| compound | space group | theory | remark | formation energy [eV atom⁻¹] |
|---|---|---|---|---|
| Ca<sub>2</sub>RhLiN | P4/mmm | DFT-LDA | - | -0.6 |
| La<sub>2</sub>YNi<sub>2</sub> | Cmmm | MACE-MPA-0 (machine-learned potential) | - | -0.3 |
| ordered MgS<sub>0.8</sub>Te<sub>0.2</sub> | R3m | r2SCAN meta-GGA | - | -1.5 |
| LaV<sub>2</sub>Si<sub>2</sub>C | P4/mmm | DFT (PBEsol) | - | -0.7 |
| Ga<sub>2</sub>AlAsBi<sub>2</sub> | P3m1 | HSE06 hybrid DFT | doubtful: it includes the strain energy of another functional's geometry | -0.1 |
| LaYV<sub>2</sub>O<sub>8</sub> | I-4m2 | HSE06 hybrid DFT | - | -3.1 |
| W3Ti | Pmm2 | r2SCAN meta-GGA | - | 0.1 |
| MoRh<sub>2</sub>Al | P4/mmm | HSE06 hybrid DFT | - | -0.8 |